Calculations on the (110) B2 nickel monoaluminide surface (8.2 Å thin film) with DFT-r2SCAN yield a density of states within about 0.2 eV of the Fermi level of 0.522 states/eV per atom.

With r2SCAN+rVV10, we obtain for a 2D slab of CoMoS$_{2}$Se$_{2}$ in Cm (1L) a density of states within about 0.2 eV of the Fermi level of 0.366 states/eV per atom, a spin polarisation near the Fermi level of 99.18 % and a largest spin moment on one atom of 1.140 μB.

Calculations on the (101) surface of Zr2Rh in I4/mcm (6.3 Å film) with DFT-PBEsol yield a density of states within about 0.2 eV of the Fermi level of 1.404 states/eV per atom.

Calculations on ZrTiS$_{2}$Se$_{2}$ in Pm with PW91 (remark: doubtful) yield a density of states within about 0.2 eV of the Fermi level of 0.132 states/eV per atom.

Calculations on CsCl-type IrAl with DFT-PBEsol (remark: doubtful) yield a density of states within about 0.2 eV of the Fermi level of 0.268 states/eV per atom.

With PBE+D3, we obtain for the (010) surface of Lu2InAl2As in Amm2 (6.3 Å film) a density of states within about 0.2 eV of the Fermi level of 0.500 states/eV per atom.

With DFT (LDA), we obtain for LiSn in P2/m a density of states within about 0.2 eV of the Fermi level of 0.290 states/eV per atom.

Calculations on the (001) distrontium cuprate surface in Immm (19.1 Å thin film) with DFT-PBEsol (remark: doubtful) yield a density of states within about 0.2 eV of the Fermi level of 0.120 states/eV per atom.